## GeN4Si2 (space group #6), neutral vacancy on the germanium sublattice (site 2 of 2), calculated in a cell of 28 atoms
revPBE+D3(BJ) results
net magnetic moment of the simulation cell (spin only): 4 Bohr magnetons
highest spin moment of any atom: 0.369 Bohr magnetons

## rocksalt INa, tellurium replacing iodine, 1/16 substitution
GGA-PBEsol results
net magnetic moment of the simulation cell (spin only): 1 Bohr magnetons
highest spin moment of any atom: 0.369 Bohr magnetons

## Al2GaN3 (space group #146), neutral vacancy on the nitrogen sublattice (site 1 of 4), calculated in a cell of 48 atoms
GGA-PBE results
net magnetic moment of the simulation cell (spin only): 0.999 Bohr magnetons
highest spin moment of any atom: 0.033 Bohr magnetons

## SnSiO4 (space group P2), Sb substituting for Sn (site 2 of 2), 1 in 6
DFT-LDA results
net magnetic moment of the simulation cell (spin only): 0.926 Bohr magnetons
highest spin moment of any atom: 0.426 Bohr magnetons

## MoS2, iron replacing molybdenum in a sheet, dopant: Fe, 14.3%
PW91 results
net magnetic moment of the simulation cell (spin only): 2 Bohr magnetons
highest spin moment of any atom: 1.228 Bohr magnetons

## BiBrCdS2 (space group #12), antimony replacing sulfur (4-fold site), 1/12 substitution
r²SCAN results
net magnetic moment of the simulation cell (spin only): 1 Bohr magnetons
highest spin moment of any atom: 0.254 Bohr magnetons

## As2In3Sb (space group #119), tin replacing antimony, 1/5 substitution
PBE0 results
remark: doubtful
net magnetic moment of the simulation cell (spin only): 1 Bohr magnetons

## MnS (space group R-3m), neutral S interstitial, 28-atom cell
r2SCAN+rVV10 results
net magnetic moment of the simulation cell (spin only): 0.000 Bohr magnetons
highest spin moment of any atom: 4.232 Bohr magnetons

## Ge2N4Si (space group #11), neutral vacancy on the nitrogen sublattice (site 4 of 4), calculated in a cell of 28 atoms
GGA-PBE results
remark: doubtful: the moment doesn't fit the electron count, so bands are partly filled on this k-mesh
net magnetic moment of the simulation cell (spin only): 0.729 Bohr magnetons
highest spin moment of any atom: 0.101 Bohr magnetons

## Zn2Sn3O8 (space group P63mc), P substituting for O (next to 3 Sn), 1 in 16
r²SCAN results
net magnetic moment of the simulation cell (spin only): 0.999 Bohr magnetons
highest spin moment of any atom: 0.291 Bohr magnetons

## Mg3OS3Zn (space group #38), neutral vacancy on the zinc sublattice, calculated in a cell of 32 atoms
r²SCAN results
net magnetic moment of the simulation cell (spin only): 1.93 Bohr magnetons
highest spin moment of any atom: 0.361 Bohr magnetons

## normal spinel Mg2TiO4 (space group Fd-3m), neutral Ti vacancy, 28-atom cell
DFT-LDA results
net magnetic moment of the simulation cell (spin only): 4 Bohr magnetons
highest spin moment of any atom: 0.818 Bohr magnetons

## Ga3InO6 (space group #146), neutral vacancy on the indium sublattice, calculated in a cell of 40 atoms
GGA-PBEsol results
net magnetic moment of the simulation cell (spin only): 3 Bohr magnetons
highest spin moment of any atom: 0.309 Bohr magnetons

## Fe3InO6 (space group #146), neutral vacancy on the iron sublattice (site 2 of 3), calculated in a cell of 40 atoms
PBE+U results
net magnetic moment of the simulation cell (spin only): 22 Bohr magnetons
highest spin moment of any atom: 4.159 Bohr magnetons

## ScAlN2 (space group P4/mmm), neutral Sc vacancy, 32-atom cell
HSE results
remark: doubtful
net magnetic moment of the simulation cell (spin only): 0.250 Bohr magnetons
highest spin moment of any atom: 0.044 Bohr magnetons

## AsIn3P2 (space group #119), neutral vacancy on the indium sublattice (next to 4 P), calculated in a cell of 30 atoms
GGA-PBE results
net magnetic moment of the simulation cell (spin only): 1.073 Bohr magnetons
highest spin moment of any atom: 0.074 Bohr magnetons